DFT results

Q: What does DD-r²SCANH give for Vac_Sc⁰ (site 2 of 2) in AlIn₃Sc₂N₆ (No. 25) (48-atom simulation cell) (remark: doubtful: the moment doesn't fit the electron count, so bands are partly filled on this k-mesh)?
A: The calculated widest gap near the Fermi level is 1.163 eV, the calculated gap between filled and empty levels is 0.000 eV, the net spin moment of the cell is 1.25 μB and the largest spin moment on one atom is 0.442 μB.

Task: estimate the r²SCAN+rVV10 result for Ag₃RbTe₂ (No. 2).
Answer: calculated widest gap near the Fermi level 0.587 eV and calculated gap between filled and empty levels 0.587 eV

Task: estimate the HISS result for Pb substituting for In in ScCd3InO6 (R3m) (1 in 4).
Answer: calculated widest gap near the Fermi level 1.261 eV and calculated gap between filled and empty levels 0.000 eV

Task: estimate the PBEsol result for a neutral Se vacancy (site 1 of 2) in Tl2Cu2SnSe4 (Fmm2) (36-atom cell).
Answer: calculated widest gap near the Fermi level 0.257 eV and calculated gap between filled and empty levels 0.257 eV

Q: What does r²SCAN+D3(BJ)-ATM give for ordered Cd₀.₆Zn₀.₄S₀.₂Se₀.₈ (No. 8)?
A: The calculated widest gap near the Fermi level is 1.161 eV and the calculated gap between filled and empty levels is 1.161 eV.

Q: What does BEEF-vdW give for Ba_Sr in BiSrLi (No. 62) (on 1 of 8 sublattice sites)?
A: The calculated widest gap near the Fermi level is 0.614 eV and the calculated gap between filled and empty levels is 0.614 eV.

Q: What does DD-RSH-CAM give for a neutral Ru-on-Li antisite (8-fold site) in Li4RuH6 (R-3c) (44-atom cell) (remark: doubtful)?
A: The calculated widest gap near the Fermi level is 2.634 eV.

Q: What does PBEsol give for Ge_As (site 2 of 5) in Al₄Ga₂As₅Sb (No. 8) (on 1 of 15 sublattice sites)?
A: The calculated widest gap near the Fermi level is 0.734 eV and the calculated gap between filled and empty levels is 0.000 eV.